DFT results

formula & space group & functional & enthalpy of formation [eV per atom] \\
\hline
Ni$_9$Pt$_2$Co & P$\bar{3}$m1 & MACE-MPA-0 (machine-learned potential) & -0.03 \\